{"formula": "amorphous multicomponent oxide with In, Ga and Zn cations in a mole ratio of 3:2:1", "case": "O atom (bonded to 2 In and 1 Ga; 3.96 Å from the defect) at an O vacancy holding one H (charge -1; as H on metal; the missing O was bonded to 1 In, 2 Ga and 1 Zn; nearest metals Ga at 1.8 Å, In at 1.9 Å, Ga at 2.3 Å, Zn at 2.3 Å and Ga at 3.5 Å)", "xc": "HSE06 on r2SCAN geometries", "remark": "such values missed their lab check; a learned potential made the glass; metals trap two of the electrons, and in HSE06 such forms are almost never as stable as charge +1", "quadrupole coupling C_Q of ¹⁷O [MHz]": 2.02}
{"formula": "amorphous multicomponent oxide with In, Ga and Zn cations in a mole ratio of 2:1:1", "case": "O atom (bonded to 1 In, 2 Ga and 1 Zn; 2.73 Å from the defect) at interstitial H (charge -1; as H on metal; nearest metals Ga at 1.6 Å, In at 2.6 Å, Ga at 2.7 Å, Zn at 2.7 Å and Ga at 2.8 Å)", "xc": "LAK on r2SCAN geometries", "remark": "such values missed their lab check; a learned potential made the glass; usually not the lowest form at this charge", "quadrupole coupling C_Q of ¹⁷O [MHz]": -1.71}
{"formula": "gallium zinc oxide (amorphous, 2 Ga per 1 Zn)", "case": "O atom (bonded to 2 Ga and 1 Zn; 3.93 Å from the defect) at interstitial H (charge -1; as a hydroxyl; nearest metals Zn at 2.4 Å, Ga at 2.4 Å, Ga at 2.4 Å, Zn at 2.5 Å and Ga at 2.6 Å)", "xc": "DFT (r2SCAN)", "remark": "such values missed their lab check; a learned potential made the glass; metals trap two of the electrons; includes a lasting rearrangement of the glass", "quadrupole coupling C_Q of ¹⁷O [MHz]": -5.24, "field-gradient asymmetry η": 0.84}
{"formula": "amorphous In-Ga oxide (In:Ga = 2:1)", "case": "O atom (bonded to 1 In and 2 Ga; 2.91 Å from the defect) at an O vacancy (charge 0; the missing O was bonded to 2 In and 2 Ga; nearest metals Ga at 1.6 Å, In at 2.1 Å, Ga at 2.2 Å, In at 2.4 Å and Ga at 3.4 Å)", "xc": "HSE06 on r2SCAN geometries", "remark": "such values missed their lab check; a learned potential made the glass; the structure isn't a minimum in HSE06", "quadrupole coupling C_Q of ¹⁷O [MHz]": 6.50}
{"formula": "amorphous In-Ga-Zn oxide (In:Ga:Zn = 1:2:1)", "case": "O atom (bonded to 1 In, 1 Ga and 1 Zn; 3.78 Å from the defect) at an O vacancy holding one H (charge +1; as H on metal; the missing O was bonded to 1 In and 2 Ga; nearest metals Ga at 1.7 Å, In at 2.7 Å, Ga at 2.9 Å, Ga at 3.0 Å and Zn at 3.1 Å)", "xc": "HSE06 on r2SCAN geometries", "remark": "such values missed their lab check; a learned potential made the glass", "quadrupole coupling C_Q of ¹⁷O [MHz]": -5.23}
{"formula": "indium zinc oxide (amorphous, 1 In per 2 Zn)", "case": "O atom (bonded to 3 Zn; 2.51 Å from the defect) at an O vacancy (charge +2; the missing O was bonded to 3 Zn; nearest metals Zn at 2.1 Å, Zn at 2.2 Å, Zn at 2.8 Å, Zn at 2.8 Å and Zn at 3.2 Å)", "xc": "HSE06 on r2SCAN geometries", "remark": "such values missed their lab check; a learned potential made the glass", "quadrupole coupling C_Q of ¹⁷O [MHz]": 4.15}
{"formula": "indium zinc oxide (amorphous, 1 In per 5 Zn)", "case": "O atom (bonded to 1 In and 2 Zn at 1.94 to 2.14 Å), quenched sample no. 5, free of defects", "xc": "LAK on r2SCAN geometries", "remark": "such values missed their lab check; a learned potential made the glass", "quadrupole coupling C_Q of ¹⁷O [MHz]": 3.77}
{"formula": "gallium zinc oxide (amorphous, 1 Ga per 1 Zn)", "case": "O atom (bonded to 2 Ga and 1 Zn; to 2 Ga and 2 Zn without the defect; 2.52 Å from the defect) at interstitial H (charge -1; as H on metal; nearest metals Zn at 1.6 Å, Zn at 2.2 Å, Zn at 2.4 Å, Zn at 2.8 Å and Ga at 2.8 Å)", "xc": "DFT (r2SCAN)", "remark": "such values missed their lab check; a learned potential made the glass; usually not the lowest form at this charge; includes a lasting rearrangement of the glass", "quadrupole coupling C_Q of ¹⁷O [MHz]": 5.49, "field-gradient asymmetry η": 0.55}
{"formula": "indium zinc oxide (amorphous, 1 In per 1 Zn)", "case": "O atom (bonded to 2 In and 2 Zn; 2.96 Å from the defect) at an O vacancy holding one H (charge +1; as H on metal; the missing O was bonded to 2 In and 2 Zn; nearest metals Zn at 1.9 Å, In at 2.1 Å, In at 2.2 Å, Zn at 2.3 Å and Zn at 3.0 Å)", "xc": "DFT (r2SCAN)", "remark": "such values missed their lab check; a learned potential made the glass; the sign means little, as η is near 1", "quadrupole coupling C_Q of ¹⁷O [MHz]": 3.38, "field-gradient asymmetry η": 0.95}
{"formula": "amorphous multicomponent oxide with In, Ga and Zn cations in a mole ratio of 2:1:3", "case": "O atom (bonded to 2 In and 1 Ga; 2.68 Å from the defect) at interstitial H (charge -1; as a hydroxyl; nearest metals Zn at 2.5 Å, Zn at 2.5 Å, In at 2.7 Å, Ga at 2.7 Å and Zn at 3.2 Å)", "xc": "DFT (r2SCAN)", "remark": "such values missed their lab check; a learned potential made the glass; it may ionize in a larger cell; metals trap two of the electrons, and in HSE06 such forms are almost never as stable as charge +1", "quadrupole coupling C_Q of ¹⁷O [MHz]": 4.68, "field-gradient asymmetry η": 0.57}
{"formula": "amorphous multicomponent oxide with In, Ga and Zn cations in a mole ratio of 1:3:2", "case": "O atom (bonded to 2 Ga and 1 Zn; 3.35 Å from the defect) at an O vacancy (charge +2; the missing O was bonded to 2 In and 1 Ga; nearest metals In at 2.2 Å, Ga at 2.8 Å, In at 3.0 Å, Zn at 3.2 Å and Ga at 3.3 Å)", "xc": "HSE06 on r2SCAN geometries", "remark": "such values missed their lab check; a learned potential made the glass", "quadrupole coupling C_Q of ¹⁷O [MHz]": 5.37}
{"formula": "glassy Ga₂O₃", "case": "O atom (bonded to 3 Ga; 2.92 Å from the defect) (the higher in coupling of 2 such) at an O vacancy holding two H (charge +2; as one H on metal and a hydroxyl; the missing O was bonded to 3 Ga; nearest metals Ga at 1.8 Å, Ga at 1.9 Å, Ga at 2.3 Å, Ga at 3.0 Å and Ga at 3.7 Å)", "xc": "LAK on r2SCAN geometries", "remark": "such values missed their lab check; a learned potential made the glass", "quadrupole coupling C_Q of ¹⁷O [MHz]": 5.49}